At the r²SCAN+rVV10 level, hexafluoroacetylacetone (enol) adsorbed on a free monolayer of h-BN (molecular adsorption, coverage 0.74 nm⁻²) shows an adsorbate charge state from Bader charge analysis (net charge, electron gain negative) of -0.04 e and a vacuum-level change caused by the adsorbate of 0.07 eV.

According to r²SCAN+rVV10, the etch step (*Si)2(*SiH)SiH + Br(g) → (*Si)2(*SiH)Si• + HBr(g) (Br• taking H) on H/Si(100)-(2×1) with H-Si-Si-H dimers (lateral cell size: 1.18 nm²) (remark: the saddle may be that of another motion) has a change in the slab's outward dipole per simulation cell on going from the unreacted surface to the saddle point of -0.28 e Å, a q<sub>Hirshfeld</sub>(reacting Si, TS) of 0.05 e, a q<sub>Hirshfeld</sub>(reacting H, TS) of -0.01 e and a q<sub>Hirshfeld</sub>(reacting Br, TS) of -0.11 e.

According to PBEsol, the band of the Mo-Cl stretch of Cl bonded to Mo (mixed with the skeletal bend at Mo bonded to Cl, two O and S; one mode per cell) at the reacting site after the step S-H* + MoO2Cl2 → S-MoO2Cl* + HCl on Ge(100)-(2×1), with one SH and one H on each dimer, and every SH on the same side of the row (1.3 nm² cell) (remark: the product may have lower forms) has a harmonic frequency ω of 413 cm⁻¹.

According to rev-vdW-DF2//r²SCAN+rVV10, the etch step (*O)3Si(CH3) + HF(g) + H2O(g) → (*O)2SiF(CH3) + *OH + H2O(g) (HF breaking the Si-O back bond, with H2O as the proton's relay) on (101) face of α-cristobalite SiO<sub>2</sub> carrying 4.9 Si-CH<sub>3</sub> per nm² (lateral cell size: 1.63 nm²) (remark: not checked against measurements; a better way to the gas may need less) has a desorption energy E<sub>des</sub> of the volatile product of 0.14 eV.

According to r²SCAN with HSE06 band edges, Fe at an interstitial site (Fe<sub>i</sub>) in CN<sub>4</sub>Si<sub>2</sub> (space group Aea2) (remark: a lower state may be missing; such peaks were too low in GaN) has an emission peak energy for radiative hole capture in charge state 0 of 1.24 eV.

According to ωB97M-V/C-PCM//B3LYP-D4, Ge-Si bond breaking by OH⁻(aq) in SiGe modeled as a Ge(SiH<sub>3</sub>)(OH)<sub>2</sub>-SiH<sub>3</sub> cluster (with 1 more explicit water and 1 M etchant, adduct-forming associative path) (remark: this method missed its lab check; with so few waters the separated reactants lie too high, so the etchant seems too reactive) has a relative Gibbs energy of the pre-reactive complex (25 °C, separated reactants as zero) of -22.1 kJ/mol, a ΔG‡(TS1) vs. separated reactants (Ge–O formation + H transfer, 25 °C) of -5.8 kJ/mol, a G<sub>rel</sub> of the 1st intermediate (adduct, T = 25 °C, referenced to separated reactants) of -12.0 kJ/mol, a free energy of the second transition state (Ge–Si bond breaking) relative to the isolated reactants at 25 °C of 28.2 kJ/mol, a Gibbs free energy of the second intermediate (bond cleaved, new group on the central atom) relative to the separated reactants at 25 °C of 18.6 kJ/mol and a free energy of the third activated complex (H transfer) relative to the sum of the individual reactant free energies at 25 °C of 29.1 kJ/mol.

According to HSE06 on r²SCAN geometries, an O atom (neighbours Ga at 1.84 Å (which has 4 O), Ga at 1.91 Å (4 O), Ga at 2.01 Å (3 O); 2.95 Å from the defect) at an O vacancy (charge 0; the missing O was bonded to 3 Ga; nearest metals Ga at 1.4 Å, Ga at 1.5 Å, Ga at 2.3 Å, Ga at 3.3 Å and Ga at 3.3 Å) in non-crystalline Ga<sub>2</sub>O<sub>3</sub> (remark: such values missed their lab check; a learned potential made the glass) has a nuclear quadrupole coupling constant C_Q of ¹⁷O of 6.29 MHz and a quadrupole asymmetry parameter η of 0.49.

At the r²SCAN level, Ar at the coincidence interface of Cu(111) with bcc Ta(110) (one solute atom per 0.78 nm², matched at 14:10 surface cells, rotated by 10.2°, Ta strained by 3.1% and -2.7%) (remark: not checked against measurements; an idealized interface, with no sites tried inside the Ta) shows a segregation energy at the preferred site with respect to the substitutional position in bulk Cu (negative = exothermic) of -0.53 eV.